Crystal	Symmetry	Case	Method	Remark	Result
Al4TaNb3Te16	-	sheet	PBEsol	-	heat of formation -0.25 eV atom⁻¹
GaAl₂P₃ (112̄0)	No. 156	5.8-Å-thick slab	PBE	-	conduction band minimum below the vacuum level 5.06 eV
H₄AsF	No. 186	O_F center, 1 out of 6	RPBE	-	total spin moment per cell 1 μB; largest local spin magnetic moment μ_spin 0.422 μB
TiGeO₄ (100)	No. 44	5.6-Å-thick slab	PET-OMat-S (machine-learned potential)	-	surface energy 0.07 J m-2
GaAlAs₂	No. 26	-	GFN1-xTB (tight binding)	-	cell volume per atom 22.8 Å3/atom
PdNiGeSi (010)	No. 11	6.9-Å-thick slab	PBE	doubtful: it includes the strain energy of another functional's geometry	surface energy 1.36 J m-2
PbCdSeTe (112̄0)	No. 160	8.7-Å-thick slab	HSE06@PBE	-	conduction band minimum below the vacuum level 3.24 eV
CdAl₂S₄ (cadmium thioaluminate)	No. 141	In_Cd center, 1 out of 4	LDA	-	lattice constant a 7.244 Å; cell length c 10.06 Å; average bond length at the dopant site (4 nearest neighbors) 2.475 Å; relative change in volume per atom 0.733 %
Mo5B2Si	I4/mcm	Cr substituting for Mo (4-fold site), 10% Cr	PBEsol	-	DOS within ~0.4 eV of EF 0.662 states/eV per atom
YScN₂	-	thin (100)-oriented layer, ≈8-Å-thick layer, film plane {110} in the underlying cubic frame, outermost Y exchanged for La	HSE06	-	calculated Eg 0.43 eV
SnGeSi₆O₁₆	No. 5	-	PBEsol	-	speed of sound (shear waves, polycrystal) 3.158 km s⁻¹; ΘD (elastic) 407.6 K
Pt₈Ge₃Si₅	No. 6	neutral V_Pt center (site 1 of 6), 32-atom supercell, elemental reference states	PBE	-	formation energy E_f 1.60 eV
ScTaB₄	No. 47	neutral Sc_Ta center, 24-atom supercell, elemental reference states	optB88-vdW	doubtful: it includes the strain energy of another functional's geometry	formation energy E_f -0.34 eV
Mg₃H₄O₅	No. 164	-	PBE+D3	-	calculated width of the largest electronic gap close to EF 4.165 eV; calculated E_gap (HOMO-LUMO) 4.165 eV
ZrGa2-type TiAl₂ (010)	-	6.1-Å-thick slab	PET-MAD-S 1.6 (machine-learned potential)	-	surface energy 1.73 J m-2
Ba₃SrNb₂O₉	No. 164	La_Ba center (12-fold site), 1 out of 6	HSE06	-	calculated width of the largest electronic gap close to EF 4.145 eV; calculated E_gap (HOMO-LUMO) 0.000 eV